Calculated properties

Y₁₁In₆Si₄ (I4/mmm, no. 139) by r²SCAN → average Bader charge of Y 1.55 e, average Bader charge of In -1.36 e, average Bader charge of Si -2.23 e
Sr₂BiSbSe₅ (Cmc2₁, no. 36) by r2SCAN+rVV10 → average Bader charge of Sr 1.54 e, average Bader charge of Bi 1.14 e, average Bader charge of Sb 0.93 e, average Bader charge of Se -1.03 e
Y₄BCl₆ (Pbam, no. 55) by r2SCAN+rVV10 → average Bader charge of Y 1.83 e, average Bader charge of B -2.56 e, average Bader charge of Cl -0.80 e
Pd₅CuSb (P4/mmm, no. 123) by r²SCAN → average Bader charge of Pd -0.20 e, average Bader charge of Cu 0.30 e, average Bader charge of Sb 0.71 e
Zr₄V₄Ni₃Ru (Amm2, no. 38) by r²SCAN → average Bader charge of Zr 1.22 e, average Bader charge of V 0.10 e, average Bader charge of Ni -1.01 e, average Bader charge of Ru -2.25 e
K3Bi5Cu2S10 (Pnnm) by r2SCAN+rVV10 → average Bader charge of K 0.82 e, average Bader charge of Bi 1.36 e, average Bader charge of Cu 0.46 e, average Bader charge of S -1.02 e
Ca₃Co₄P₄ (I4̄3m, no. 217) by r²SCAN → average Bader charge of Ca 1.36 e, average Bader charge of Co -0.03 e, average Bader charge of P -0.99 e
KRhPu₂S₄ (Cmcm, no. 63) by r²SCAN → average Bader charge of K 0.83 e, average Bader charge of Rh 0.07 e, average Bader charge of Pu 1.77 e, average Bader charge of S -1.11 e
RbSnIO₆ (P6₃22, no. 182) by r²SCAN → average Bader charge of Rb 0.92 e, average Bader charge of Sn 2.57 e, average Bader charge of I 3.59 e, average Bader charge of O -1.18 e
NdCu₄Au (F4̄3m, no. 216) by r²SCAN → average Bader charge of Nd 1.51 e, average Bader charge of Cu -0.17 e, average Bader charge of Au -0.82 e
EuSn₂I₆ (R3̄m, no. 166) by r2SCAN+rVV10 → average Bader charge of Eu 1.45 e, average Bader charge of Sn 0.97 e, average Bader charge of I -0.57 e
KGe3AsP2 (Pmc21) by r2SCAN+rVV10 → average Bader charge of K 0.80 e, average Bader charge of Ge 0.41 e, average Bader charge of As -0.52 e, average Bader charge of P -0.76 e
LiAc₂TaS₆ (R3̄, no. 148) by r²SCAN → average Bader charge of Li 0.89 e, average Bader charge of Ac 2.14 e, average Bader charge of Ta 2.28 e, average Bader charge of S -1.24 e
CuHfF₆ (I4/mmm, no. 139) by r2SCAN+U → average Bader charge of Cu 1.54 e, average Bader charge of Hf 2.94 e, average Bader charge of F -0.75 e
Ti₂RuPt₅ (Pbam, no. 55) by r²SCAN → average Bader charge of Ti 1.65 e, average Bader charge of Ru -0.12 e, average Bader charge of Pt -0.64 e
Ge₄Se₃S (P1̄, no. 2) by r2SCAN+rVV10 → average Bader charge of Ge 0.73 e, average Bader charge of Se -0.68 e, average Bader charge of S -0.86 e